Simulation summary

[r2SCAN meta-GGA] InGa2P2As (Cm), (010)-oriented surface, 8.0 Å thick film: mean NN distance = 2.386 Å, vertical distance between the film's topmost and bottommost nuclei = 6.575 Å, separation of the closest pair of atoms = 2.319 Å
[DFT (PBE)] D1a MoNi4, (110)-oriented surface, 8.1 Å thick film: mean NN distance = 2.470 Å, vertical distance between the film's topmost and bottommost nuclei = 7.038 Å, separation of the closest pair of atoms = 2.454 Å
[DFT-LDA] WMo2CrN4 (tungsten molybdenum chromium nitride) (P-3m1), (11-20)-oriented surface, 5.6 Å thick film (remark: doubtful): mean NN distance = 1.997 Å, vertical distance between the film's topmost and bottommost nuclei = 4.068 Å, separation of the closest pair of atoms = 1.874 Å
[PBE+D3(BJ)] ZrSnN2Cl2 (C2/m), ultrathin sheet, 1L: mean NN distance = 2.312 Å, z_max − z_min of the atomic positions = 6.477 Å, unit-cell edge length a = 3.500 Å, unit-cell edge length b = 6.340 Å
[r2SCAN meta-GGA] GaSb (gallium antimonide) (I-4m2), (100)-oriented surface, 10.9 Å thick film: mean NN distance = 2.883 Å, vertical distance between the film's topmost and bottommost nuclei = 9.570 Å, separation of the closest pair of atoms = 2.882 Å
[PBE+D3(BJ)] TlGa3Ge4Te4 (Cm), ultrathin sheet, 1L: mean NN distance = 2.547 Å, z_max − z_min of the atomic positions = 8.608 Å, unit-cell edge length a = 4.123 Å, unit-cell edge length b = 7.115 Å
[PBE+D3(BJ)] In2SeS (R3m), ultrathin sheet, 2-layer stack: mean NN distance = 2.599 Å, z_max − z_min of the atomic positions = 13.47 Å, mean interlayer distance = 8.188 Å
[PBE+D3(BJ)] AuCuO4F2 (C2), sheet, 1 layer: mean NN distance = 1.631 Å, z_max − z_min of the atomic positions = 2.129 Å, unit-cell edge length a = 3.801 Å, unit-cell edge length b = 6.676 Å